First-principles data

Calculations on the reaction MoCl5 → MoCl5* (between the inhibitors) at a full inhibitor layer of butanethiol (bound by BuSH → C4H9S* + ½ H2; 5.9 per nm²), less one molecule per cell, on Cu (100), bare (simulation cell cross-section 1.01 nm²) with r²SCAN+rVV10 (remark: not checked against measurements; the inhibitors move aside, over an unknown barrier; the reference layer relaxed to a lower form; the top may be a constrained point on the way into the layer) yield a transition-state energy relative to the separated reactants of -1.49 eV.